Computed values

BaNiO2 (P3121, No. 152) was studied in PBEsol+SOC, where its net moment equals 0.50 μB per atom.
RbFeF<sub>6</sub> (R-3) (fixed KFeF<sub>6</sub> cell) was studied in DFT (PBEsol), where its net moment equals 0.38 μB per atom.
TaFe (Pm-3m) (up-up-down-down magnetic structure) was studied in DFT (PBEsol), where its net moment equals 0.00 μB per atom.
Co<sub>3</sub>PtNi<sub>2</sub> (I4<sub>1</sub>/amd) ((001) biaxial strain, ε = +1.2%) was studied in DFT (r2SCAN), where its net moment equals 1.25 μB per atom.